Computed values

the reaction Al(CH3)3Cl* + WCl4* → Al(CH3)2Cl* + W(CH3)Cl4* on W(110) | optB88-vdW//rev-vdW-DF2 (remark: the same calculation in rev-vdW-DF2 missed its lab check; a bond is so stretched that an adsorbate may be little more than its pieces; the barrier may be far too high, as the path may not begin at the reactant's lowest pose; the path may not begin at the reactant's pose; only an estimate, as no saddle converged) | activation barrier from the separately adsorbed reactants: 1.52 eV
bromine-assisted abstraction HCOOH* + Br* → HCOO* + HBr* on Mo(110) precovered with 5.3 Br per nm², 1.12 nm² cell | rev-vdW-DF2 (remark: this method missed its lab check on clean surfaces' barriers; the layer rearranges into a higher form than its reference, and a lower one may exist) | activation barrier from the separately adsorbed reactants: 1.35 eV | reverse activation barrier from the separately adsorbed products: 0.40 eV | energy of the transition state less that on the clean surface, both relative to the gas: 1.16 eV
reaction MoOCl4* + SiH3* → MoOCl3* + SiH3Cl* on the Si-terminated tetragonal MoSi2(112) surface | rev-vdW-DF2 (remark: this method missed its lab check; the surface itself rearranges; the path may rise further; only an estimate, as no saddle converged) | activation barrier from the separately adsorbed reactants: 0.52 eV
surface reaction CHCHCHCHCH(ads) + O(ads) → CHCHCHCHC(ads) + OH(ads) on Rh(111) | rev-vdW-DF2 (remark: this method missed its lab check) | activation barrier from the separately adsorbed reactants: 1.29 eV
surface reaction CHCHCHCHCH(ads) + O(ads) → CHCHCHCHC(ads) + OH(ads) on Ru(10-11) | r2SCAN+rVV10//rev-vdW-DF2 (remark: the same calculation in rev-vdW-DF2 missed its lab check) | activation barrier from the separately adsorbed reactants: 1.39 eV
Ta(CH3O)(NH)* + H* → Ta(NH)* + CH3OH* on the N-terminated ε-TaN(10-11) surface | rev-vdW-DF2 (remark: this method missed its lab check; only an estimate, as no saddle converged) | activation barrier from the separately adsorbed reactants: 2.61 eV
reaction N2H4* + Br* → NH2NH* + HBr* on the N/Ti-terminated TiN(100) surface | rev-vdW-DF2 (remark: this method missed its lab check; freeing the products takes more than this barrier; a lower minimum lies just before the saddle; only an estimate, as no saddle converged; a reactant or product has no intact minimum) | activation barrier from the separately adsorbed reactants: 1.51 eV
the reaction Al(N(CH3)2)3* + TiI4* → Al(N(CH3)2)3I* + TiI3* on Al-terminated γ-TiAl(110) | r2SCAN+rVV10//rev-vdW-DF2 (remark: the same calculation in rev-vdW-DF2 missed its lab check; the energy of spin polarization is rev-vdW-DF2's; an adsorbed state has a lower form, perhaps behind a barrier; the program warned about an electronic state; close to its periodic image, so may depend on the cell's size; a lower minimum lies just before the saddle; the slab's lower magnetic state isn't used; the top lies below the separated reactants or products) | activation barrier from the separately adsorbed reactants: -0.69 eV
step in which adsorbed CoCl2 and adsorbed SiH3 react to give adsorbed CoCl and adsorbed SiH3Cl on Si-terminated CoSi2(111) | RPBE//rev-vdW-DF2 (remark: only an estimate, as no saddle converged; further bonds break past the saddle) | activation barrier from the separately adsorbed reactants: 0.56 eV
Mo(NH2)F6* + H* → Mo(NH2)F5* + HF* on the Mo/N-terminated β-Mo2N(001) surface | optB88-vdW//rev-vdW-DF2 (remark: the same calculation in rev-vdW-DF2 missed its lab check; only an estimate, as no saddle converged) | activation barrier from the separately adsorbed reactants: 1.74 eV
TiCl4* + SiI3* -> TiCl3* + SiClI3* on Si-terminated C54-TiSi2 (111) | r2SCAN+rVV10//rev-vdW-DF2 (remark: the same calculation in rev-vdW-DF2 missed its lab check; further bonds break past the saddle) | activation barrier from the separately adsorbed reactants: 0.82 eV
step in which adsorbed AlH(CH3)2 and adsorbed TaBr5 react to give adsorbed AlH(CH3)2Br and adsorbed TaBr4 on Al-terminated Al3Ta(110) | r2SCAN+rVV10//rev-vdW-DF2 (remark: the same calculation in rev-vdW-DF2 missed its lab check; further bonds break past the saddle) | activation barrier from the separately adsorbed reactants: 0.29 eV
the reaction AlI2* + NiCl2* → AlClI2* + NiCl* on Al/Ni-terminated NiAl(110) | optB88-vdW//rev-vdW-DF2 (remark: the same calculation in rev-vdW-DF2 missed its lab check; further bonds break past the saddle) | activation barrier from the separately adsorbed reactants: 0.27 eV
the reaction acac* + CH3CH2OH* → Hacac* + CH3CH2O* on Co(0001), Hacac: acetylacetone (enol), acac: acetylacetonate | r2SCAN+rVV10//rev-vdW-DF2 (remark: the same calculation in rev-vdW-DF2 missed its lab check) | activation barrier from the separately adsorbed reactants: 0.19 eV
surface reaction RuF2* + H* → RuF* + HF* on the Al-terminated RuAl(100) surface | RPBE//rev-vdW-DF2 (remark: only an estimate, as no saddle converged) | activation barrier from the separately adsorbed reactants: 1.45 eV
the reaction acac* + HI* → Hacac* + I* on Ni(111), Hacac: acetylacetone (enol), acac: acetylacetonate | RPBE//rev-vdW-DF2 | activation barrier from the separately adsorbed reactants: 0.13 eV
surface reaction AlH(CH3)2(ads) + RhCl(PF3)2(ads) → AlH(CH3)2Cl(ads) + Rh(PF3)2(ads) on Al/Rh-terminated RhAl(110) | RPBE//rev-vdW-DF2 (remark: a bond is so stretched that an adsorbate may be little more than its pieces; the barrier may be far too high, as the path may not begin at the reactant's lowest pose; only an estimate, as no saddle converged) | activation barrier from the separately adsorbed reactants: 1.62 eV
surface reaction H2O(ads) + O(ads) → 2 OH(ads) on Si-terminated Mo3Si(110) | RPBE//rev-vdW-DF2 (remark: a lower minimum lies just before the saddle; the top lies below the separated reactants or products) | activation barrier from the separately adsorbed reactants: -0.12 eV
surface reaction IrH(CO)3(ads) + H(ads) → Ir(CO)3(ads) + H2(ads) on Ir(111) | rev-vdW-DF2 (remark: this method missed its lab check; a lower path, on which other bonds change too, may exist) | activation barrier from the separately adsorbed reactants: 0.98 eV
elementary step Al(N(CH3)2)2* + CuCl* → Al(N(CH3)2)2Cl* + Cu* on the Al termination of θ-CuAl2(001) | rev-vdW-DF2 (remark: this method missed its lab check; the barrier may be too low, as DFT didn't follow the whole path) | activation barrier from the separately adsorbed reactants: 0.61 eV
formation of HF* and Pt* from PtF* and H* on the Si-terminated (011) surface of PtSi (lattice constants b < a < c) | optB88-vdW//rev-vdW-DF2 (remark: the same calculation in rev-vdW-DF2 missed its lab check) | activation barrier from the separately adsorbed reactants: 1.31 eV
reaction NiCl2* + SiI3* → NiCl* + SiClI3* on Ni-terminated δ-Ni2Si(100) (axes b < a < c) | rev-vdW-DF2 (remark: this method missed its lab check; the path may rise further; only an estimate, as no saddle converged; further bonds break past the saddle; the top lies below the separated reactants or products) | activation barrier from the separately adsorbed reactants: 1.03 eV
NiCl* + H* → Ni* + HCl* step on the Si-terminated (111) facet of NiSi2 | rev-vdW-DF2 (remark: this method missed its lab check; the path may rise further; only an estimate, as no saddle converged) | activation barrier from the separately adsorbed reactants: 1.24 eV